Y2SiO4Te (Pbcm) / r2SCAN meta-GGA / formation energy per atom: -3.2 eV/atom
Ti5SbSe3 (Cm) / r²SCAN+D3 / formation energy per atom: -1.0 eV/atom